A neutral Pd vacancy in Ba6RhPd (C2/m) (32-atom cell) was studied in r2SCAN, where its near-Fermi-level density of states (DOS, window half-width ≈ 0.4 eV) equals 0.800 states/eV per atom.
Within r2SCAN+SOC, a neutral Pd vacancy (VPd) (6-fold site) in LaPd4B (P6/mmm) (36-atom simulation cell) is found to have a near-Fermi-level density of states (DOS, window half-width ≈ 0.4 eV) of 0.385 states/eV per atom.
A neutral Pt antisite on the Cu site (PtCu) (site 1 of 2) in PtCu6Zn (P4/mmm) (32-atom simulation cell) was studied in r2SCAN, where its near-Fermi-level density of states (DOS, window half-width ≈ 0.4 eV) equals 0.288 states/eV per atom.
Within LDA, Ca2Au3Al4Si2 (Cmmm) is found to have a near-Fermi-level density of states (DOS, window half-width ≈ 0.4 eV) of 0.328 states/eV per atom.
A Mo-for-W substitution (MoW) (site 1 of 2) in W2Ru3Ir3 (P-6m2) (1/6 substitution) was studied in HISS, where its near-Fermi-level density of states (DOS, window half-width ≈ 0.4 eV) equals 0.289 states/eV per atom.
A neutral native Mg interstitial (Mg_i) in Mg3CuAl3Ge2 (P31m) (27-atom simulation cell) was studied in PBEsol+D3(BJ), where its near-Fermi-level density of states (DOS, window half-width ≈ 0.4 eV) equals 0.274 states/eV per atom.
Within r2SCAN, a neutral Si vacancy (site 3 of 6) in SnSi6CGe6 (P1) (28-atom cell) is found to have a near-Fermi-level density of states (DOS, window half-width ≈ 0.4 eV) of 0.190 states/eV per atom.
NbSnTeS2Se (Cm) was studied in rVV10, where its near-Fermi-level density of states (DOS, window half-width ≈ 0.4 eV) equals 0.384 states/eV per atom and its Γ-point frequency of the computational cell's topmost phonon branch equals 375.5 1/cm.
Within r2SCAN, an As-for-Al substitution (AsAl) (12-fold site) in epsilon-Fe5Al8 (1/16 substitution) is found to have a near-Fermi-level density of states (DOS, window half-width ≈ 0.4 eV) of 0.363 states/eV per atom, a spin polarisation in the vicinity of the Fermi level of -20.44 %, a net μ_spin per cell of 18.01 Bohr magnetons and a maximum atom-resolved spin moment of 2.357 Bohr magnetons.
NbV3Cr2Co2 (I4mm) was studied in LDA, where its near-Fermi-level density of states (DOS, window half-width ≈ 0.4 eV) equals 1.204 states/eV per atom and its maximum atom-resolved spin moment equals 0.000 Bohr magnetons.
A neutral Ga vacancy (VGa) (site 3 of 5) in Ga5N2P2Sb (Cm) (30-atom simulation cell) was studied in MS-B86bl, where its near-Fermi-level density of states (DOS, window half-width ≈ 0.4 eV) equals 0.179 states/eV per atom.
Within HSE06, a neutral Bi vacancy (VBi) in SrBiAs (Cmcm) (30-atom simulation cell) (remark: doubtful: the cells may differ in a second way, such as a distortion that only some of them made, so their differences needn't come from the stated change) is found to have a near-Fermi-level density of states (DOS, window half-width ≈ 0.4 eV) of 0.319 states/eV per atom.
Within PBEsol, RhPt2Cu2Ni3 (C2/m) is found to have a near-Fermi-level density of states (DOS, window half-width ≈ 0.4 eV) of 1.415 states/eV per atom, a Γ-point frequency of the computational cell's topmost phonon branch of 282.3 1/cm and a mixing enthalpy with respect to I4/mmm RhPt2Cu5 and I4/mmm RhPt2Ni5 of -4.288 meV per atom.
A W-for-Ti substitution (WTi) in Ti4TaN4 (I4/m) (1/16 substitution) was studied in PBEsol, where its near-Fermi-level density of states (DOS, window half-width ≈ 0.4 eV) equals 0.408 states/eV per atom.
Y4Ga2O (I4/mmm) was studied in SG4, where its near-Fermi-level density of states (DOS, window half-width ≈ 0.4 eV) equals 0.575 states/eV per atom.
PtAu2 (I4/mmm) was studied in mTASK, where its near-Fermi-level density of states (DOS, window half-width ≈ 0.4 eV) equals 0.398 states/eV per atom.
Zr substituting for Ta in D022 TaAl3 (I4/mmm) (1 in 9) was studied in HSE06, where its near-Fermi-level density of states (DOS, window half-width ≈ 0.4 eV) equals 0.152 states/eV per atom.
A neutral Zr vacancy (VZr) in ZrPd3Ge3Si (Pm) (32-atom simulation cell) was studied in r2SCAN, where its near-Fermi-level density of states (DOS, window half-width ≈ 0.4 eV) equals 0.441 states/eV per atom.
Within optB88-vdW, a neutral Nb-on-Zr antisite in Zr2Nb2C3 (R-3m) (28-atom cell) is found to have a near-Fermi-level density of states (DOS, window half-width ≈ 0.4 eV) of 0.529 states/eV per atom.
Within PBEsol, an Ag-for-Al substitution (AgAl) (next to 3 C) in Al8C3N4 (R-3m) (1/24 substitution) is found to have a near-Fermi-level density of states (DOS, window half-width ≈ 0.4 eV) of 0.115 states/eV per atom.
A neutral Pd vacancy (VPd) (site 3 of 5) in Pd7Ag5 (Pmm2) (36-atom simulation cell) was studied in PBEsol, where its near-Fermi-level density of states (DOS, window half-width ≈ 0.4 eV) equals 0.863 states/eV per atom.
Within HSE12, a neutral La interstitial in LaFeAl11 (P-1) (26-atom cell) is found to have a near-Fermi-level density of states (DOS, window half-width ≈ 0.4 eV) of 0.372 states/eV per atom.
A Zn-for-Pd substitution (ZnPd) (8-fold site) in BaPd5 (P6/mmm) (1/30 substitution) was studied in r2SCAN, where its near-Fermi-level density of states (DOS, window half-width ≈ 0.4 eV) equals 0.799 states/eV per atom.
Within HSEsol, AuCu5Sn4 (P1) is found to have a near-Fermi-level density of states (DOS, window half-width ≈ 0.4 eV) of 0.259 states/eV per atom.
A neutral Ni vacancy (VNi) (12-fold site) in Ni6Zn2C (P4/mmm) (36-atom simulation cell) was studied in HSE06 (remark: doubtful: the average over energy may be far from the value at the Fermi level itself, and can even change the other way), where its near-Fermi-level density of states (DOS, window half-width ≈ 0.4 eV) equals 0.283 states/eV per atom.
Within HISS, FeCo11Ni3Cu3 (Cm) (small pair separation) (remark: doubtful: the run may have ended in a false, metastable or unconverged electronic or spin state) is found to have a near-Fermi-level density of states (DOS, window half-width ≈ 0.4 eV) of 0.223 states/eV per atom, a spin polarisation in the vicinity of the Fermi level of -8.91 %, a net μ_spin per cell of 53.58 Bohr magnetons and a maximum atom-resolved spin moment of 3.298 Bohr magnetons.
Within vdW-DF-cx, a Se-for-O substitution (SeO) in IrO2 (Pa-3) (1/16 substitution) is found to have a near-Fermi-level density of states (DOS, window half-width ≈ 0.4 eV) of 0.574 states/eV per atom.
La4Ag3Sn (I4/mmm) was studied in HSE06, where its near-Fermi-level density of states (DOS, window half-width ≈ 0.4 eV) equals 0.818 states/eV per atom.
Within PBEsol, a neutral Sn vacancy in Pd2AuSn (P4/mmm) (32-atom cell) is found to have a near-Fermi-level density of states (DOS, window half-width ≈ 0.4 eV) of 0.385 states/eV per atom.
Li substituting for Ga (next to 6 Ga and 6 Ta) in Ta3MoGa2C2 (P3m1) (1 in 8) was studied in HSE06, where its near-Fermi-level density of states (DOS, window half-width ≈ 0.4 eV) equals 0.315 states/eV per atom.
Within r2SCAN, Zr2CoGe2 (C2/m) is found to have a near-Fermi-level density of states (DOS, window half-width ≈ 0.4 eV) of 0.641 states/eV per atom.
Within TM, a neutral Se vacancy (Vac_Se) (next to 1 Mo and 2 V) in MoVSe4 (Pmma) (24-atom simulation cell) is found to have a near-Fermi-level density of states (DOS, window half-width ≈ 0.4 eV) of 0.502 states/eV per atom, a spin polarisation in the vicinity of the Fermi level of -9.59 % and a maximum atom-resolved spin moment of 0.674 Bohr magnetons.